Simulation summary

1. AgSn2Bi [P21/m, #11], (100) face, 7.9 Å thick: DFT (PBEsol) surface energy 0.46 J/m²
2. ScZr2Fe [P4mm], Hf substituting for Zr (13-fold site), 1 in 16: HISS density of states within about 0.4 eV of the Fermi level 0.515 states/eV per atom
3. alpha-Ge, Te substitutional, sublattice concentration 1/32: hybrid DFT (HSE06) calculated widest gap near the Fermi level 0.284 eV, calculated gap between filled and empty levels 0.000 eV
4. TaIrCo6 [P4/mmm, #123], neutral Ta-on-Ir antisite defect, 32-atom supercell: DFT (r2SCAN) density of states within about 0.4 eV of the Fermi level 0.786 states/eV per atom, spin polarisation near the Fermi level -55.09 %, net spin moment of the cell 30.58 μB, largest spin moment on one atom 1.664 μB
5. Ru3RhCo3 [R3m, #160]: PET-OMat-S (machine-learned potential) volume 12.8 Å³ per atom
6. Y2MnSi2 [C2/m], neutral Si vacancy (next to 3 Mn, 1 Si and 5 Y), 30-atom cell: HSE03 density of states within about 0.4 eV of the Fermi level 0.413 states/eV per atom, net spin moment of the cell 0.054 μB, largest spin moment on one atom 3.988 μB
7. HfVS2Se2, Sb replacing Se (next to 2 Hf and 1 V) in a sheet, sublattice concentration 1/12: DFT (PBEsol) lattice constant a 3.464 Å, lattice constant b 5.986 Å, height between the outermost atoms 3.486 Å, change in area per atom 0.181 %
8. In2GaAl3As6 [P3m1], B substituting for In (site 2 of 2), 1 in 8: hybrid DFT (HSE06) substitution energy 1.53 eV
9. Mg3Ir2Ag, thin (110)-oriented layer, around 11 Å in thickness, indices relative to the ordered structure's axes: WC calculated band gap 0.00 eV
10. SrMg2H6 [P-31m, #162], (10-11) face, 10.0 Å thick: LAK electron affinity 2.01 eV
11. ordered BaIn0.5Ga3.5 [P-4m2, #115]: HISS density of states within about 0.4 eV of the Fermi level 0.223 states/eV per atom
12. Ba2ZrTaO6 [Fm-3m, #225]: SG4 bulk modulus 177 GPa
13. YTi2Co3 [P4/mmm, #123], (110) face, 10.5 Å thick: BEEF-vdW work function 3.75 eV
14. Zn3S2Te [P3m1, #156], (11-20) face, 7.9 Å thick: hybrid DFT (HSE06) calculated band gap 2.79 eV
15. Nb3VTe8 [R-3m, #166]: rVV10 (remark: not the ground state) formation energy -0.32 eV per atom
16. Mg2C3 [Pnnm], Ni substituting for Mg, 25% Ni: PBEsol+SOC calculated widest gap near the Fermi level 0.711 eV, calculated gap between filled and empty levels 0.000 eV
17. PdCu3 [I4/mmm, #139], (100) face, 9.2 Å thick: hybrid DFT (HSE06) calculated band gap 0.00 eV [experiment: bulk PdCu3 (Fm-3m): band gap 0 eV (a metal, no gap)]
18. ζ-V4C3, (11-20) face, 7.2 Å thick: N12 (remark: doubtful: it includes the strain energy of another functional's geometry) surface energy 3.43 J/m²
19. YScAu2Ge2 [P3m1, #156], (11-20) face, 4.4 Å thick: DFT (PBEsol) work function 4.30 eV
20. GdS2 [P21/c], (001) surface, 15.5 Å film: HISS net magnetic moment 2.33 μB per atom
21. Tl2PdClBr3 [Amm2, #38], neutral Cl-on-Tl antisite defect, 28-atom supercell, referenced to the pure elements: DFT (PBEsol) formation energy 2.30 eV
22. Y2Cu3InGa4 [P-4m2, #115]: DFT (r2SCAN) lattice constant a 4.106 Å, lattice constant c 10.62 Å
23. TlGeF2Br [P21/m, #11], two-dimensional crystal, 1 ML: rVV10 mean distance to the nearest neighbour 2.242 Å, height between the outermost atoms 5.520 Å, lattice constant a 5.629 Å, lattice constant b 5.682 Å
24. Mg2TeCl2 [R-3m], Sb substituting for Te, 7.69% Sb: rVV10 calculated widest gap near the Fermi level 0.862 eV, calculated gap between filled and empty levels 0.000 eV
25. ordered Ga0.4Al0.6Sb [I-4m2, #119], (100) face, 6.5 Å thick: HISS calculated band gap 0.74 eV
26. CdHgTe2 [Pnma], (001) surface, 6.0 Å film: HSE12s ionization potential 4.98 eV
27. Ba3Sc2Sb4 [C2/m, #12], neutral vacancy on the Sb sublattice (3-fold site), 36-atom supercell: MS0 net spin moment of the cell 1.002 μB, largest spin moment on one atom 0.152 μB
28. RhTeCl, neutral vacancy on the Rh sublattice in a sheet, 36-atom supercell: DFT (PBEsol) ionization potential 5.27 eV
29. ordered K0.6Na0.4I [Immm, #71], (010) face, 6.8 Å thick: GAM electron affinity 1.99 eV
30. MgAl11N8As4 [Cm], close pair: HSE12s density of states within about 0.4 eV of the Fermi level 0.069 states/eV per atom
31. Ta5Si3 [Fmmm, #69], In replacing Si (10-fold site), sublattice concentration 1/12: DFT (r2SCAN) density of states within about 0.4 eV of the Fermi level 0.318 states/eV per atom
32. ScAg3Zn2 [P63/mmc, #194], Zr replacing Sc, sublattice concentration 1/6: r2SCAN+SOC density of states within about 0.4 eV of the Fermi level 0.494 states/eV per atom